First-principles data

| compound | symmetry | theory | bulk modulus B0 [GPa] |
|---|---|---|---|
| Ba2NbO3N | Immm | r2SCAN | 120 |
| V₆Zn₂C | No. 189 | r2SCAN | 177 |
| NASICON-type KZr₂(PO₄)₃ | - | r2SCAN | 123 |
| Zr4C2SbTe | P-6m2 | r2SCAN | 144 |